First-principles data

tetragonal BaSrHf2O6 [P4/mmm, #123] / DFT (PBEsol) / theoretical electronic band gap 3.57 eV
orthorhombic In2GaSb3 [Imm2, #44] / DFT (PBE) / bulk modulus 39 GPa
hexagonal Pd4Bi3Sb [P-6m2, #187] / DFT (PBEsol) / density of states N(E) averaged over approximately EF ± 0.2 eV 0.497 states/eV per atom
Ca2ZrSnO6 [Amm2] / DFT (PBE) (remark: doubtful) / orientationally averaged effective hole mass (harmonic average) 1.661 m_0
hexagonal Fe2CoNi [P-6m2, #187] / r2SCAN meta-GGA / magnetic moment 1.91 μB/atom
trigonal W2MoSe9 [P-3m1, #164] / HSEsol / theoretical electronic band gap 0.00 eV
orthorhombic Mn2Fe3Co3 [Pmm2, #25] / DFT (PBE) (remark: doubtful) / magnetic moment 0.28 μB/atom
monoclinic HgZnGa4S8 [C2, #5], pressure: 6 GPa / DFT (PBE) / longest center-to-vertex distance in the S coordination polyhedron 2.509 angstrom / relative volume change -10.78 %
cubic perovskite barium titanate / SevenNet-l3i5+D3(BJ) (machine-learned potential) / ΔE relative to Amm2 5.96 meV atom⁻¹
YGa4AlN6 [Cm] / r2SCAN meta-GGA / lowest ω_opt(Γ) (< 0 if imaginary) 142.9 1/cm / orientationally averaged electronic relative permittivity εr,∞ 5.458 / direction-averaged n(0) 2.336
hexagonal Ti6GaPb [P-6m2, #187], under uniaxial strain of +3% in the [11-20] direction, other dimensions fixed / DFT (PBE) (remark: doubtful) / density of states N(E) averaged over approximately EF ± 0.2 eV 0.968 states/eV per atom
tetragonal Hf4CN3 [I4/mmm, #139] / DFT (PBEsol) / density of states N(E) averaged over approximately EF ± 0.2 eV 0.257 states/eV per atom
orthorhombic CoAg3 [Pmm2, #25] / DFT (PBEsol) / average volume per atom 15.2 Å³ per atom
vanadium(III) oxychloride, ultrathin sheet, under an in-plane biaxial strain of +1% / vdW-DF-C09 / work function Φ 5.36 eV
rock-salt HfN [Fm-3m], -1.5% biaxial strain in the (001) plane / LDA+SOC / density of states N(E) averaged over approximately EF ± 0.2 eV 0.291 states/eV per atom / average Fermi velocity 10.99 10⁵ m/s
monoclinic CoAgCu4 [Cm, #8] / DFT (PBE) / magnetic moment 0.25 μB/atom
orthorhombic Mo2PtNi [Pmmm, #47] / PET-OMat-S (machine-learned potential) (remark: without LO-TO splitting) / ω_max(Γ) 224 1/cm
trigonal LaLuSc2O6 [P-3m1, #164] / SevenNet-0 (machine-learned potential) / second-order elastic constant C44 72.01 GPa / ν_VRH 0.327 / longitudinal wave velocity of the polycrystalline aggregate 6.284 km s⁻¹ / polycrystalline shear wave velocity 3.188 km s⁻¹ / θD^el 438.5 K
tetragonal GeSi5N8 [I-4, #82], (100) in-plane biaxial strain of +1.5% / GFN1-xTB (tight binding) / E_strain 4.163 meV atom⁻¹ / average in-plane stress (tensile positive) 4.147 GPa
orthorhombic YBa2Cu3O7, sheared by +0.75% between the [010] and [100] axes / r2SCAN meta-GGA / density of states N(E) averaged over approximately EF ± 0.4 eV 0.246 states/eV per atom / E_strain 0.222 meV atom⁻¹ / shear component of the stress tensor 0.722 GPa
rhombohedral TiMo [R-3m, #166] / WC (remark: doubtful: it includes the strain energy of another functional's geometry) / formation enthalpy 0.17 eV/atom
cobalt chloride, ultrathin sheet, uniaxially strained by +1.5% along a shortest lattice vector, transverse dimensions unchanged / r2SCAN meta-GGA / maximum local spin moment 2.632 Bohr magnetons / E_strain 0.827 meV atom⁻¹ / 2D uniaxial stress σ (positive in tension) 0.629 N/m
tetragonal SnSiO4 [I-4, #82], lattice fixed to that of GeSiO4 / MACE-MPA-0+D3(BJ) (machine-learned potential) / second-order elastic constant C44 7.97 GPa / ν_VRH 0.394 / longitudinal wave velocity of the polycrystalline aggregate 2.878 km s⁻¹ / polycrystalline shear wave velocity 1.202 km s⁻¹ / θD^el 162.7 K
monoclinic PdNi3Ge4 [Pm, #6] / DFT (PBEsol) / shortest Ni–neighbor distance in the first coordination shell 2.298 angstrom / longest center-to-vertex distance in the Ni coordination polyhedron 2.839 angstrom